Simulation summary

PET-MAD-S 1.6 (machine-learned potential) predicts that Ag₄Al₃InMg₂Sr₂ (#8) has an arithmetic mean of the Voigt and Reuss shear moduli of 26.23 GPa, a Young's modulus (Voigt–Reuss–Hill average) of 67.29 GPa, a highest zone-center phonon frequency of the computed cell of 283.6 cm-1, a ΔE_mix vs. P3̄m1 SrMgAg₂In₂ and P3̄m1 SrMgAg₂Al₂ of 3.566 meV atom⁻¹, a ν_H of 0.283 and a speed of sound (longitudinal, polycrystalline) of 4.111 km s⁻¹. WC gives Al₂LaScSi₂ (#164) a formation energy per atom of -0.58 eV/atom.